We ran rev-vdW-DF2//r²SCAN+rVV10 on the reaction Mg(C2H5)2* → Mg vacancy + Mg(C2H5)2(g) at a top Mg atom (originally bonded to 5 Cl) on MgCl2 (10-14) surface (A = 1.56 nm² per surface cell) (remark: not checked against measurements) and found that its E_des of the etch product is 2.15 eV.
When the reaction In(CO)2* + 3 F* → In vacancy + InF3(CO)2(g) at a top In atom (originally bonded to 6 F) on InF3(01-12) (1.17 nm² cell) is calculated with RPBE//r²SCAN+rVV10 (remark: not checked against measurements; a state may be metastable), the E_des of the etch product is 0.82 eV.
We ran rev-vdW-DF2//r²SCAN+rVV10 on the reaction Ga(acac)* + 2 F* → GaF2(acac)(g) at the added Ga atom (originally bonded to 6 F) on GaF3(01-12) slab with one more GaF3 unit (A = 2.01 nm² per surface cell) (remark: not checked against measurements) and found that its E_des of the etch product is 1.93 eV.
When the reaction TiCl2* + 2 F* → Ti vacancy + TiF2Cl2(g) at a top Ti atom (originally bonded to 4 O and 2 F) on fluorinated anatase TiO2(101), with 10.3 F per nm² (1.16 nm² cell) is calculated with HSE06-D3(BJ)//r²SCAN+rVV10 (remark: not checked against measurements; a state may be metastable), the E_des of the etch product is 3.68 eV.